We ran PBEsol ΔSCF on r2SCAN+rVV10 geometries on a surface Ga atom (bonded to 5 O, and to N of the adsorbate; 1.6 Å below the adsorbate-free surface's top heavy atom) beside the adsorbed product of the step O-H* + ZrCp(NMe2)3 → O-Zr(C5H5)(NMe2)2* + HNMe2 on hydroxylated β-Ga₂O₃(010) surface with 5.8 terminal and 5.8 bridging OH groups per nm² (at a coverage of 0.73/nm²) (remark: its lab check passed, but had no case like this; the product may have lower forms) and found that its Ga 2p3/2 core-level shift with respect to the substrate line is -0.27 eV.
We ran r2SCAN meta-GGA on an O vacancy near the interface of SiO2 on Si(001) (0.1 Å into the Si from interface 1, total charge 0, reaction: Si-Si + HCl → Si-Cl + H-Si) (remark: one path at one site in one model; only H's modes are counted; not checked against measurements) and found that its vibrational zero-point term in the forward activation barrier for ¹H is -0.077 eV, its ZPE correction to the forward barrier (D) is -0.054 eV, its zero-point vibrational energy correction to the reverse activation barrier, ordinary hydrogen (¹H) is -0.110 eV, its ΔZPE of the reverse barrier with deuterium is -0.078 eV, its reaction-energy shift from zero-point motion for ¹H is 0.033 eV and its zero-point vibrational energy (ZPVE) correction to the energy of reaction, deuterium case is 0.023 eV.
We ran DFT-LDA on a (001) superlattice of perovskite BaTiO3 and BaZrO3 (1 and 1 cation planes in turn, stress-free, space group Pmc21, pseudocubic axes a ≤ b) (remark: not checked against measurements) and found that its site-averaged Ti polar displacement δa is 0.153 Å, its mean polar displacement Δ_Ti along b is 0.153 Å and its mean Ti polar displacement ⟨uc⟩ is 0.000 Å.
We ran HSE06 on r2SCAN geometries on an O atom (bonded to 2 In, 1 Ga and 1 Zn at 1.98 to 2.11 Å) in non-crystalline In–Ga–Zn oxide with [In]:[Ga]:[Zn] = 2:1:1 (pristine, quenched model 8) (remark: such values missed their lab check; a learned potential made the glass) and found that its ¹⁷O quadrupole coupling constant (C_Q) is 1.96 MHz.
We ran r2SCAN on r2SCAN+rVV10 geometries on intact adsorbed acetylacetone (enol) on bare (110)-oriented tantalum surface (at a coverage of 0.81/nm²) and found that its work function with the adsorbate present is 3.86 eV.
We ran HSE06 hybrid DFT on Ca on La's site in hexagonal La2O3 [P-3m1] (remark: a further charge may be stable; not checked against measurements) and found that its highest thermodynamically stable charge state is 1 e and its lowest charge state that is stable is -1 e.
When an ordered monolayer of the sulfonic acid C6H6O3S (R-SO3H → RSO3* + ½ H2, R = phenyl) on bare (111)-oriented silver surface (surface density 3.97 molecules per nm², 2 in each cell) is calculated with BEEF-vdW on rev-vdW-DF2 geometries (remark: this kind of calculation missed its lab check; such changes were mostly too negative), the work function shift ΔΦ on coating is -0.90 eV.
When cubic GaSb [F4̄3m] ((111)[112̄] shear with a fixed superimposed hydrostatic pressure of 4 GPa, other stresses relaxed to their hydrostatic values, stress and strain in excess of the hydrostatic preload) is calculated with r2SCAN meta-GGA, the change in volume when sheared to 1.4% strain is 0.0 %, the change in volume when sheared to 3.5% strain is 0.0 %, the change in volume when sheared to 7% strain is -0.1 %, the change in volume when sheared to 10.5% strain is -0.2 %, the change in volume when sheared to 14% strain is -0.4 % and the change in volume when sheared to 17.5% strain is -0.7 %.
When an MFM capacitor at V = 0 (film: Pca21 Hf₀.₅Zr₀.₅O₂ (001), both electrodes: Mo (110)) (8 cation planes thick, ordered alloy, bcc Mo strained to fit the film, single domain, polarization counted from cubic fluorite, with Ge in place of all the outermost cations at its top interface, at the bottom electrode) is calculated with LDA on r2SCAN+rVV10 geometries (remark: the same calculation in r2SCAN+rVV10 missed its lab check; an interface reacted; includes any change in the interface's bonding), the change in electron barrier height on polarisation reversal (pointing away from the electrode minus towards it) is 0.06 eV.
When gaseous TiMeCl (name: chloro(methyl)titanium) is calculated with binary-encounter-Bethe (BEB) theory on G0W0 levels//ωB97X-D3(BJ) (remark: not checked against measurements), the σ_ion (total, electron impact, 8 eV) is 0.0247 Å², the σ_ion (total, electron impact, 10 eV) is 0.281 Å², the σ_ion (total, electron impact, 12 eV) is 0.916 Å², the σ_ion (total, electron impact, 15 eV) is 2.67 Å², the σ_ion (total, electron impact, 20 eV) is 5.40 Å² and the σ_ion (total, electron impact, 30 eV) is 8.77 Å².
We ran RPBE on r2SCAN+rVV10 geometries on the Rh(111)/Pca2_1-Hf₀.₅Zr₀.₅O₂(111)/Rh(111) junction in short circuit (6 cation planes thick, ordered alloy, fcc Rh strained to fit the film, abrupt single-domain model, polarization counted from cubic fluorite, with 1/2 O removed and 1/2 F added for each outermost cation at its top interface, at the top electrode) (remark: the same calculation in r2SCAN+rVV10 missed its lab check; includes any change in the interface's bonding) and found that its change in electron barrier height on polarisation reversal (pointing away from the electrode minus towards it) is -0.23 eV.
When a Zn atom (bonded to 4 O at 2.00 to 2.05 Å) in amorphous ternary oxide containing gallium and zinc in a mole ratio of 1 to 2 (pristine, quenched model 7) is calculated with HSE06 on r2SCAN geometries (remark: such values missed their lab check; a learned potential made the glass), the QCC C_Q for Zn-67 is -19.2 MHz.
We ran r2SCAN+rVV10 on an N atom (bonded to 2 H and C, and to Rh of the surface) of intact adsorbed tBuNH2 on bare (111)-oriented rhodium surface (at a coverage of 1.01/nm²) and found that its N-H bond distance is 1.02 Å, its N-C bond distance is 1.50 Å, its interatomic distance of the N-Rh bond (adsorbate to substrate) is 2.14 Å and its height relative to the topmost heavy atom of the surface before adsorption is 2.3 Å.
When an N atom (bonded to 1 H at 1.03 Å and 3 Si at 1.81 to 2.06 Å; 4.8 Å from the defect's centre; 3.2 Å into the amorphous Si3N4 from the other interface) at an N vacancy (charge +1; 5.8 Å into the amorphous Si3N4 from the interface) in a stack of SiO₂ on the Si₃N₄ substrate is calculated with PBEsol ΔSCF on HSE06 geometries (remark: atoms' shifts narrowly missed their lab check; one small model of the interface; atoms move off their sites; a lower structure may be missing), the N 1s CLS vs. the same atom with the defect absent is 1.98 eV, the initial-state part of the defect-induced N 1s BE shift (same atom, with vs. without the defect) is 2.59 eV and the final-state contribution to the N 1s core-level shift relative to the same atom without the defect is -0.61 eV.
We ran r2SCAN meta-GGA on an O atom (bonded to 2 Zr at 2.11 to 2.18 Å and 1 W at 2.11 Å; 1.8 Å from the defect's centre; 2.0 Å into the orthorhombic Hf0.5Zr0.5O2 from the electrode's outer plane that the polarization points towards) at an O vacancy (2.1 Å into the orthorhombic Hf0.5Zr0.5O2 from the electrode's outer plane that the polarization points towards) in a stack of W(001)/orthorhombic Hf₀.₅Zr₀.₅O₂/W(001) stack with 6.0 extra O atoms per nm² (remark: one small model of the interface; the stack has a lower, rebuilt form) and found that its ground-state atoms-in-molecules (AIM) charge on O is -1.33 e and its on-site electron population difference, core-hole state minus ground state, in bands within ~1 eV of EF is -0.02.
We ran ωB97M-V with measured sublimation enthalpies and rev-vdW-DF2's formation energy of the solid on the reaction 1/2 [NiCl2]2(g) + 5/2 SiH4(g) → NiSi2(s) + 1/2 SiCl4(g) + 5 H2(g) (remark: this method missed its lab check) and found that its ΔH(298 K) of reaction is -3.52 eV.